First-principles data

When LiNbO3 [R3c] (LiNbO3-type phase, under pure shear stress on (11-20) along [1-100]) is calculated with DFT (r2SCAN), the length of the most stretched Nb–O bond at 15.8% shear strain is 2.524 Å, the length of the most stretched Nb–O bond at 17.5% shear strain is 2.615 Å, the length of the most stretched Nb–O bond at 19.2% shear strain is 2.745 Å and the length of the most stretched Nb–O bond at 21% shear strain is 3.017 Å.